Calculated properties

Al replacing Ge (site 2 of 4) in tin germanide Sn3Ge4 in R-3m, no. 166 (1 in every 24 substituted) was studied in HSE06, where its DOS near E_F (about ±0.4 eV) equals 0.110 states/eV per atom. P replacing Bi in tetragonal zircon bismuth vanadate in I41/amd, no. 141 (1 in every 6 substituted) was studied in r2SCAN, where its ΔE_sub equals 0.85 eV. intermetallic V2Au in Fmmm, no. 69 was studied in LDA, where its calculated bandgap energy equals 0.00 eV. C replacing P (site 4 of 6) in ordered Ga0.625Al0.375P0.75As0.25 in Cm, no. 8 (1 in every 12 substituted) was studied in r2SCAN, where its cell length a equals 12.80 angstrom, its lattice parameter b equals 3.833 angstrom, its cell length c equals 13.46 angstrom, its doped-site bond distance d_avg, averaged over the 4 nearest neighbours equals 2.030 angstrom and its ΔV/V (per-atom volumes) equals -2.927 %. Within r2SCAN, a neutral Sc vacancy in intermetallic ScZrNi2 in Fm-3m, no. 225 (calculated in a cell of 32 atoms) is found to have a DOS near E_F (about ±0.4 eV) of 0.758 states/eV per atom. Within PBEsol, the neutral H interstitial in intermetallic Sr3PdGa3 in P-1, no. 2 (28-atom supercell, referenced to the pure elements) is found to have a formation enthalpy of -0.41 eV. A neutral Pd vacancy in intermetallic WPd12 in Im-3, no. 204 (calculated in a cell of 26 atoms) was studied in HSE06, where its DOS near E_F (about ±0.4 eV) equals 0.642 states/eV per atom. Within HSE06, a neutral O vacancy (site 2 of 4) in As1 Nb1 O4 in Pc, no. 7 (calculated in a cell of 24 atoms) is found to have a mean outward NN displacement Δr around the defect of -0.095 angstrom and a maximum displacement of a host atom from its unrelaxed position of 0.295 angstrom.